First-principles data

Calculations on Cs2 O7 U2 in C2/m (at 300 K) with r2SCAN yield a lattice thermal conductivity of 1.4 W/(m K), an isotopically pure lattice thermal conductivity of 1.4 W/(m K), a lattice thermal conductivity in 100 nm grains of 1.3 W/(m K), a lattice thermal diffusivity of 0.82 mm²/s, an isochoric heat capacity of 1.74 MJ/(m³ K) and a heat capacity weighted anharmonic linewidth percent of frequency of 4.4. Calculations on Sc2 Te3 in Immm (at 300 K) with r2SCAN+rVV10 yield a lattice thermal conductivity (a) of 6.6 W/(m K), a lattice thermal conductivity (b) of 6.3 W/(m K) and a lattice thermal conductivity (c) of 3.0 W/(m K). Calculations on ZnIn2SnO6 in R3 (at 300 K) with r2SCAN yield a lattice thermal conductivity of 7.0 W/(m K), an isotopically pure lattice thermal conductivity of 7.0 W/(m K), a lattice thermal conductivity in 100 nm grains of 4.2 W/(m K), a lattice thermal diffusivity of 2.6 mm²/s, an isochoric heat capacity of 2.71 MJ/(m³ K) and a heat capacity weighted anharmonic linewidth percent of frequency of 2.1. Calculations on stannite CuZn2GaSe4 in I-42m (at 300 K) with r2SCAN yield a lattice thermal conductivity of 9.4 W/(m K), an isotopically pure lattice thermal conductivity of 9.6 W/(m K), a lattice thermal conductivity in 100 nm grains of 4.2 W/(m K), a lattice thermal diffusivity of 5.3 mm²/s, an isochoric heat capacity of 1.76 MJ/(m³ K) and a heat capacity weighted anharmonic linewidth percent of frequency of 1.4. Calculations on Bi1 I3 in P-31m (at 300 K) with r2SCAN+rVV10 yield a lattice thermal conductivity of 0.53 W/(m K), an isotopically pure lattice thermal conductivity of 0.53 W/(m K), a lattice thermal conductivity in 100 nm grains of 0.46 W/(m K), a lattice thermal diffusivity of 0.56 mm²/s, an isochoric heat capacity of 0.95 MJ/(m³ K) and a heat capacity weighted anharmonic linewidth percent of frequency of 4.1. Calculations on Ag1 Cr1 Se4 Sn1 in Imma (at 600 K) with r2SCAN yield a lattice thermal conductivity of 1.4 W/(m K), an isotopically pure lattice thermal conductivity of 1.4 W/(m K), a lattice thermal conductivity in 100 nm grains of 1.0 W/(m K), a lattice thermal diffusivity of 0.84 mm²/s, an isochoric heat capacity of 1.71 MJ/(m³ K) and a heat capacity weighted anharmonic linewidth percent of frequency of 4.3. Calculations on Cd1 O3 Zn2 in Cc (at 300 K) with r2SCAN yield a lattice thermal conductivity (a) of 11 W/(m K), a lattice thermal conductivity (b) of 9.2 W/(m K) and a lattice thermal conductivity (c) of 11 W/(m K). Calculations on Nd2 O2 S1 in P-3m1 (at 600 K) with r2SCAN yield a lattice thermal conductivity (a) of 7.3 W/(m K), a lattice thermal conductivity (b) of 7.3 W/(m K) and a lattice thermal conductivity (c) of 5.1 W/(m K).